Computed values

formula  case  method  remark  result
bare monoclinic HfO2(-111)  ordered monolayer of the phosphonic acid C6H2F5O3P (R-PO(OH)2 → RPO3H* + H*, R = pentafluorophenyl, H* on a surface anion), 2.29 molecules per nm², 1 per cell  rev-vdW-DF2  this kind of calculation missed its lab check; such tilts were far too large; protons moved, so the layer isn't quite the equation's product  cant angle of the chains from the surface normal 14 °
amorphous Ga-Zn-O with Ga:Zn = 2:1  O atom (bonded to 3 Ga and 1 Zn at 1.84 to 2.37 Å), defect-free, melt-quenched sample 3  r²SCAN with semicore states  such values missed their lab check; a learned potential made the glass  C_Q(¹⁷O) 5.04 MHz
β-PbF2 (111) surface  reaction Pb* + 2 F* + PMe3(g) → Pb vacancy + PbF2(PMe3)(g) at a top Pb atom (originally bonded to 7 F), surface unit cell of 1.35 nm²  ωB97M-V//r²SCAN+rVV10  not checked against measurements; the vacancy's form may be peculiar to r2SCAN+rVV10  overall reaction energy per removed atom 1.98 eV
amorphous Ga-Zn-O with Ga:Zn = 1:1  Ga atom (bonded to 4 O; 3.40 Å from the defect) at an O vacancy with one H 2.4 Å away (charge -1; as H on metal; the missing O was bonded to 1 Ga and 2 Zn; the metals nearest to the vacant site are Ga at 1.4 Å, Zn at 1.6 Å, Zn at 1.7 Å, Ga at 3.3 Å and Ga at 3.4 Å)  HSE06 on r²SCAN geometries  such values missed their lab check; a learned potential made the glass; metals trap two of the electrons  ⁷¹Ga C_Q 15.5 MHz
rupture of the silicon–oxygen bond of the low-k organosilicate model compound Si(CH3)(OH)2-OSi(OH)3 by the combined action of H3PO4 and H3O⁺ in an aqueous medium  associative alternative to the most favorable pathway found, 1 M etchant as a preformed complex, 3 added explicit waters  r²SCAN-D4/SMD//B3LYP-D4  this method missed its lab check  activation free energy at 25 °C (largest rise from the reactants or any earlier minimum) 79.1 kJ mol⁻¹
AlN(10-10), with one OH on each top Al and one H on each top N  reaction O-H* + Ti(NMe2)4 → O-Ti(NMe2)3* + HNMe2 (first ligand exchange), 0.93 nm² cell  RPBE//r²SCAN+rVV10  r2SCAN+rVV10 missed its lab check on barriers; a lower path may exist  activation energy from the adsorbed state 0.22 eV; ETS relative to separated reactants 1.41 eV; overall barrier height, largest energy difference between any state and a later, higher one, counting desorption 1.41 eV
SiClCH2CHCH2* → SiCH2CHCH2* + Cl* on Co/Si-terminated CoSi2(110)  -  harmonic transition-state theory on optB88-vdW//rev-vdW-DF2  the same calculation in rev-vdW-DF2 missed its lab check on barriers  common logarithm of the rate constant of the back reaction in s⁻¹ per site, at 300 °C and unit coverages 9.4
Si dangling bond (backed by two Si and one O) with added H near the interface of Al-doped HfO2/SiO2 on Si(001)  interface 1 (SiO2 on the upper Si(001) face), 0.6 Å into the Si  HISS  one site in one model; a lower structure may be missing; the same calculation in HSE06 missed its lab check  energy of passivation with H2 molecules as the source or sink of atoms (EF midway between the Si VBM and CBM, negative if exothermic) -1.45 eV